We ran HSE06 on r²SCAN geometries on an O atom (bonded to 4 In; 3.89 Å from the defect) at an O vacancy (charge +2; the missing O was bonded to 3 In; nearest metals In at 2.2 Å, In at 2.5 Å, In at 3.1 Å, Ga at 3.5 Å and In at 3.5 Å) in amorphous In-Ga-Zn oxide (In:Ga:Zn = 3:1:1) (remark: such values missed their lab check; a learned potential made the glass) and found that its C_Q(¹⁷O) is -2.60 MHz.

We ran HSE06 on r²SCAN geometries on an O atom (bonded to 3 In and 1 Zn; 3.97 Å from the defect) at an O vacancy holding one H (charge -1; as H on metal; the missing O was bonded to 3 In; nearest metals In at 1.8 Å, In at 2.1 Å, In at 2.7 Å, In at 3.5 Å and In at 3.6 Å) in amorphous oxide of In and Zn in the atomic ratio 2:1 (remark: such values missed their lab check; a learned potential made the glass; it may ionize in a larger cell; metals trap two of the electrons, and in HSE06 such forms are almost never as stable as charge +1) and found that its C_Q(¹⁷O) is 1.72 MHz.

When an O atom (bonded to 3 Ga; 2.58 Å from the defect) at interstitial H (charge -1; as a hydroxyl; nearest metals Zn at 2.5 Å, Ga at 2.5 Å, Zn at 2.6 Å, Ga at 2.8 Å and Ga at 3.0 Å) in amorphous oxide of Ga and Zn in the atomic ratio 5:1 is calculated with LAK on r²SCAN geometries (remark: such values missed their lab check; a learned potential made the glass; metals trap two of the electrons), the C_Q(¹⁷O) is 6.45 MHz.

We ran r²SCAN on an O atom (bonded to 1 Ga and 2 Zn; to 2 Ga and 2 Zn without the defect; 3.22 Å from the defect) at an O vacancy holding two H (charge +2; as one H on metal and a hydroxyl; the missing O was bonded to 1 Ga and 2 Zn; nearest metals Ga at 1.7 Å, Zn at 2.1 Å, Zn at 2.1 Å, Zn at 2.9 Å and Zn at 3.8 Å) in amorphous oxide of Ga and Zn in the atomic ratio 1:1 (remark: such values missed their lab check; a learned potential made the glass) and found that its C_Q(¹⁷O) is 4.03 MHz and its EFG asymmetry parameter η is 0.69.

When an O atom (bonded to 1 Ga and 2 Zn; 2.79 Å from the defect) at an O vacancy (charge 0; the missing O was bonded to 2 In, 1 Ga and 1 Zn; nearest metals Ga at 1.5 Å, In at 2.1 Å, In at 2.6 Å, Zn at 2.9 Å and Zn at 3.0 Å) in amorphous oxide with a metal composition of In:Ga:Zn = 3:2:1 is calculated with LAK on r²SCAN geometries (remark: such values missed their lab check; a learned potential made the glass), the C_Q(¹⁷O) is -2.90 MHz.

When an O atom (bonded to 3 Ga; 2.90 Å from the defect) at an O vacancy (charge 0; the missing O was bonded to 4 Ga; nearest metals Ga at 1.9 Å, Ga at 1.9 Å, Ga at 2.4 Å, Ga at 2.8 Å and Ga at 3.1 Å) in amorphous oxide of In and Ga in the atomic ratio 1:5 is calculated with LAK on r²SCAN geometries (remark: such values missed their lab check; a learned potential made the glass; includes a lasting rearrangement of the glass), the C_Q(¹⁷O) is 6.34 MHz.

We ran HSE06 on r²SCAN geometries on an O atom (bonded to 2 In, 1 Ga and 1 Zn; 2.82 Å from the defect) at an O vacancy (charge 0; the missing O was bonded to 3 In; nearest metals In at 1.9 Å, In at 2.0 Å, In at 2.6 Å, Ga at 2.7 Å and Ga at 3.2 Å) in amorphous oxide with a metal composition of In:Ga:Zn = 2:1:3 (remark: such values missed their lab check; a learned potential made the glass) and found that its C_Q(¹⁷O) is 1.50 MHz.

We ran LAK on r²SCAN geometries on an O atom (bonded to 3 Ga; 2.62 Å from the defect) at an O vacancy (charge +2; the missing O was bonded to 1 In and 2 Ga; nearest metals In at 1.8 Å, Ga at 2.2 Å, Ga at 2.5 Å, In at 3.2 Å and Ga at 3.5 Å) in amorphous oxide with a metal composition of In:Ga:Zn = 1:4:1 (remark: such values missed their lab check; a learned potential made the glass; includes a lasting rearrangement of the glass) and found that its C_Q(¹⁷O) is 5.55 MHz.